At the r2SCAN + SOC level, tetragonal Ni₁₂CrSi₃ (P4/mmm) shows a magnetic anisotropy energy density of -0.11 MJ/m³ and a magnetocrystalline anisotropy (MCA) of -0.12 meV per magnetic atom.

According to r2SCAN+rVV10, (NH4)2C2O4·H2O (P21212) has a per-axis rms displacement of C atoms from equilibrium at 298 K of 0.124 Å, a per-axis rms displacement of H atoms from equilibrium at 298 K of 0.183 Å, a per-axis rms displacement of O atoms from equilibrium at 298 K of 0.153 Å and a per-axis rms displacement of N atoms from equilibrium at 298 K of 0.138 Å.